According to r2SCAN+rVV10//rev-vdW-DF2, Si3H8/RhSi(011) (MnP-type, b < a < c setting, Si-terminated) with 8.8 Cl/nm² preadsorbed (1.58 nm² surface supercell) (remark: the same calculation in rev-vdW-DF2 missed its lab check on clean surfaces) has a chemisorption or physisorption energy (negative if bound) of -0.83 eV.
According to HSE06 on r2SCAN geometries, an O atom (bonded to 1 In and 3 Zn; 3.91 Å from the defect) at an O vacancy (charge +2; the missing O was bonded to 2 In and 1 Zn; nearest metals Zn at 2.2 Å, In at 2.6 Å, In at 2.6 Å, Zn at 2.9 Å and In at 3.1 Å) in a-InGaZnO (In:Ga:Zn = 3:1:2) (remark: such values missed their lab check; a learned potential made the glass) has a ¹⁷O quadrupolar coupling constant C_Q of 3.62 MHz.
According to RPBE ΔSCF on r2SCAN+rVV10 geometries, a C atom (bonded to 3 H and C) of intact adsorbed Si(nPr)(OMe)3 on pristine Mo(110) (adsorption density 0.65 nm⁻²) (remark: its lab check passed, but had no case like this; at best metastable, as a reacted form is lower; a charge-transfer final state, so the main line may lie higher) has a binding energy of the C 1s photoemission line (zero at the Fermi level, calibrated using one measured line) of 286.39 eV.
At the r2SCAN level, an O atom (bonded to 3 In and 1 Zn; 3.99 Å from the defect) at interstitial H (charge -1; as a hydroxyl; nearest metals In at 2.5 Å, In at 2.5 Å, Zn at 2.5 Å, In at 2.8 Å and In at 3.0 Å) in amorphous In-Ga-Zn oxide (In:Ga:Zn = 4:1:1) (remark: such values missed their lab check; a learned potential made the glass; metals trap two of the electrons, and in HSE06 such forms are almost never as stable as charge +1; includes a lasting rearrangement of the glass) shows a ¹⁷O quadrupolar coupling constant C_Q of -2.18 MHz and a quadrupole asymmetry parameter η of 0.31.
According to transition-state theory on r2SCAN+rVV10 with PBEsol's prefactor, a single Ni adatom at a close-packed step of Rh(100) (remark: this method missed its lab check on barriers; the program warned about an electronic state; the slab's magnetism may be an artefact) has a rate constant k(25 °C) per path for hops along the step's lower edge of 27 s⁻¹, a rate constant k(100 °C) per path for hops along the step's lower edge of 5200 s⁻¹, a rate constant k(250 °C) per path for hops along the step's lower edge of 2.1e+06 s⁻¹ and a rate constant k(400 °C) per path for hops along the step's lower edge of 5.9e+07 s⁻¹.
At the rev-vdW-DF2 level, the band of the Si-O stretch of OH bonded to Si (mixed with the motion of the slab's own bonds; the 3rd highest in wavenumber of 3 such; one mode per cell) at the reacting site after the step O-H* + HfCl4 → O-HfCl3* + HCl on α-quartz SiO2(10-10) with 7.6 vicinal silanols per nm² (1.3 nm² cell) (remark: the product may have lower forms) shows a ⟨d⟩ of the stretching bonds of 1.656 angstrom.
At the HSE06 on r2SCAN geometries level, interstitial Li at the perfect basal screw dislocation in AlN (P63mc) (Burgers vector 1/3⟨11-20⟩, line along ⟨11-20⟩, core structure: shuffle set, in the middle of a six-membered ring, one defect per 12.4 Å of line) (remark: not checked against measurements) shows a stable q (core site, E_F − E_V = E_g/2) of 1 e, a thermodynamically stable defect charge state in bulk, midgap Fermi level of 1 e, a core-site defect level (+3/+1) above bulk E_v of 0.52 eV and a core-site defect level (+1/-1) above bulk E_v of 3.65 eV.
At the r2SCAN+rVV10 level, the etch step (*Ge)(*Si)(*SiH)GeF + HF(g) → (*Ge)(*Si)GeF2 + *SiH2 (HF breaking the Ge-Si dimer bond) on H-covered Si0.5Ge0.5(100) surface (2×1, 1 H on each dimer atom) (Ge with F at 1.77 Å, Si at 2.40 and 2.46 Å and Ge at 2.44 Å in the initial state, 2.46 Å bond ruptured, 1.22 nm² per cell) (remark: this method missed its lab check on barriers; one random arrangement of the alloy) shows an activation energy from the adsorbed state of 1.61 eV, a barrier height relative to the separated reactants of 1.03 eV and a reverse activation energy of 1.83 eV.
According to r2SCAN+rVV10, a C atom (in C2H3O2, which has no bond to the surface; bonded to 2 O and C) of reacted acetic acid (split into C2H3O2 (with no bond to the surface) and H (on N)) on GaN(10-10) with 1 ML of NH2 on Ga and 1 ML of H on N (1 ML = one per top-layer atom of that element) (adsorption density 1.01 nm⁻²) (remark: other products may be lower) has a C-O bond length (min) of 1.25 angstrom, a longest C-O bond distance of 1.27 angstrom, a bond distance R(C–C) of 1.52 angstrom and a height relative to the topmost heavy atom of the surface before adsorption of 1.4 angstrom.
According to ωB97M-V/SMD//B3LYP-D4, the aqueous cleavage of the Si-H bond of Si-H on the dimer of a nine-atom cage cut from Si(100) and capped with H (a cluster model of silicon) by F⁻ (3 added explicit waters, c(etchant) = 1 mol/L, along the associative path) (remark: this method missed its lab check) has an electronic energy of the Si–F bond-forming first transition state with respect to the separated reactants of 4.3 kJ/mol, a ΔE_elec of the intermediate (adduct) vs. separated reactants of -12.8 kJ/mol and an electronic energy at the second saddle point (breaking Si···H bond, transfer of H) with the separated reactants taken as zero of 89.3 kJ/mol.
At the ωB97M-V/SMD//B3LYP-D4 level, the Si-O bond-breaking step in the wet etch of Si(OSiH3)(CH3)2-OSiH3 (cluster model of an organosilicate low-k dielectric) by aqueous OH⁻ with N(CH3)4⁺ (microsolvated by 3 additional H2O, c(preassociated etchant) = 1 mol/L, associative path) (remark: this method missed its lab check) shows a gas-phase electronic energy component of the Gibbs free energy of activation at 25 °C of -49.5 kJ/mol, a continuum solvation term of the activation Gibbs energy ΔG‡ at 25 °C of 33.5 kJ/mol, a zero-point energy contribution to the Gibbs free energy of activation at 25 °C of 12.2 kJ/mol, a thermal enthalpy term in the activation free energy at 25 °C of -3.0 kJ/mol and a −TΔS contribution to ΔG‡ at 25 °C of 64.0 kJ/mol.
At the r2SCAN-D4//ωB97X-D3(BJ) level, WOF4 + SiH2Cl2 → WO(SiHCl2)F3 + HF (silylation, gas phase) (remark: not checked against measurements) shows a Δ_rH(298 K) of 141.8 kJ/mol.